Simulation summary

1. La3Zn2N3 (I4/mmm, no. 139): DFT (r2SCAN) avg. imaginary dielectric constant from band-to-band transitions (800–2500 nm) 11.8, average 700–1350 nm optical absorption per particle volume for a small spherical nanoparticle in water 8.9 μm² per μm³, average 400–700 nm optical absorption per particle volume for a small spherical nanoparticle in water 22.3 μm² per μm³
2. Zr4Nb4Ni (C2/m, no. 12): linear response in PBEsol total EPC strength 1.17
3. zinc tin diarsenide (ZnSnAs2) (P-42c, no. 112): r²SCAN+rVV10 calculated minimum direct band gap 0.24 eV [expt.: ZnSnAs2 (chalcopyrite, I-42d): band gap 0.73 eV (300 K)]
4. RuSbAs (P2_1/c, no. 14): r²SCAN+rVV10 enthalpy of formation -0.4 eV/atom
5. HfSnN2 (R-3m, no. 166): r²SCAN+rVV10 enthalpy of formation -0.8 eV/atom
6. KAuS (Cmcm, no. 63): r²SCAN+rVV10 enthalpy of formation -0.8 eV/atom
7. Zr6N7 (R-3): DFT (r2SCAN) net magnetization 0.0 μB per atom
8. Na3Li2Cu3Ti4O12 (C2/m, no. 12): r²SCAN+U calculated minimum direct band gap 2.24 eV
9. Mn3NbO8 (P2): hybrid DFT (HSE06) cell volume per atom 10 Å³/atom
10. NiAs-type magnesium monosulfide, temperature: 300, grain: 20: r²SCAN+rVV10 maximum directional lattice thermal conductivity at 300 K from the Boltzmann transport equation with r2SCAN 11.35 W/m-K, r2SCAN-BTE orientationally averaged lattice thermal conductivity at 300 K in the isotopically pure limit 10.85 W/m-K, four-phonon contribution to the total scattering rate of heat-carrying phonons at 300 K (BTE, r2SCAN) 14.4 %, r2SCAN BTE mean free path Λ50 at 50% thermal conductivity accumulation at 300 K 14.4 nm, lattice thermal conductivity along the a axis at 300 K from the Boltzmann transport equation with r2SCAN 9.78 W/m-K, lattice thermal conductivity along the b axis at 300 K (BTE, r2SCAN) 9.78 W/m-K
11. K2ZnV2O7(0 2 1) surface (C2/c, no. 15): r²SCAN+U E_surf 0.4 J/m²
12. RbNb6S8 (P-6): DFT (r2SCAN) electrical resistivity at 300 K 184 μΩ cm
13. ordered MgSe0.6S0.4 (I4/m, no. 87), temperature: 300: Boltzmann equation in PET-MAD, on a structure that the potential relaxed and DFT didn't average lattice thermal conductivity at 300 K from the Boltzmann transport equation with a machine-learned potential 3.95 W/m-K, lattice thermal conductivity (LTC) along the highest-LTC direction, MLFF-based BTE, 300 K 4.44 W/m-K, lattice thermal conductivity along the least conductive direction at 300 K (BTE, machine-learned potential) 3.71 W/m-K, ratio of κL along the most conductive direction to that along the least conductive at 300 K (Boltzmann transport, ML interatomic potential) 1.20, isotropic average of κl at 300 K in the absence of isotopic disorder (MLFF-based Boltzmann transport calculation) 3.98 W/m-K, mean relative phonon linewidth at 300 K (BTE, machine-learning potential) 3.47 %
14. AgScV2Te4 (P2_1/m, no. 11): hybrid DFT (HSE06) calculated energy band gap 1.5 eV
15. ordered Sc2Hf0.5Ti0.5N3 (C2, no. 5): r²SCAN, from the optical spectrum intraband plasma energy ħω_p 5.11 eV
16. FeRhO3 (R3c, no. 161), gap: own, wavelength: 589, thickness: 500: r²SCAN+U with independent particles and r²SCAN+U's gap, at long wavelengths static refractive index in the independent-particle approximation 3.13, IPA birefringence Δn(0) in the static limit 0.036